DFT results

amorphous Si3N4 film surface with NH2 and NH site densities of 4.3 and 4.3 nm⁻², respectively, bis(tert-butylimido)bis(dimethylamido)molybdenum adsorbed on a full inhibitor layer of acetylacetone (enol) (bound by Hacac + NH2* → C5H7O2* + NH3; 3.4 per nm²), 1.16 nm² cell; transition-state theory on rev-vdW-DF2//r²SCAN+rVV10 (remark: not checked against measurements; crowded by its periodic images; one patch of a glass that a learned potential made; the slab has a lower form; with estimated vibrations); 150 °C rate constant for desorption as the intact molecule, as log10(k/s⁻¹) 11.7
methylated amorphous SiO2 with 2.8 Si-CH3/nm² and 1.4 OH/nm² (model of SiOCH), HfCl4 adsorbed on a full inhibitor layer of (dimethylamino)trimethylsilane (bound by SiMe3(NMe2) + H* → SiC3H9* + C2H7N; 0.7 per nm²), 1.45 nm² cell; transition-state theory on HSE06-D3(BJ)//r²SCAN+rVV10 (remark: not checked against measurements; one patch of a glass that a learned potential made; the slab may have a lower form; with estimated vibrations); 150 °C rate constant for desorption as the intact molecule, as log10(k/s⁻¹) 10.3; 250 °C rate constant for desorption as the intact molecule, as log10(k/s⁻¹) 11.5; 350 °C rate constant for desorption as the intact molecule, as log10(k/s⁻¹) 12.3
bare Ru(0001), tetrakis(dimethylamido)hafnium adsorbed on a full inhibitor layer of benzaldehyde (bound by benzaldehyde → C7H5O* + ½ H2; 2.5 per nm²), less one molecule per cell,, 1.57 nm² cell; transition-state theory on optB88-vdW//r²SCAN+rVV10 (remark: not checked against measurements; the inhibitors move aside, over an unknown barrier; with estimated vibrations); 150 °C rate constant for desorption as the intact molecule, as log10(k/s⁻¹) 10.4; 250 °C rate constant for desorption as the intact molecule, as log10(k/s⁻¹) 13.0
bare Mo(110), tricarbonyl(trimethylenemethane)ruthenium adsorbed on a full inhibitor layer of pyridine (bound by pyridine → C5H4N* + ½ H2; 4.6 per nm²), 1.54 nm² cell; transition-state theory on r²SCAN+rVV10 (remark: not checked against measurements; with estimated vibrations); 150 °C rate constant for desorption as the intact molecule, as log10(k/s⁻¹) 12.9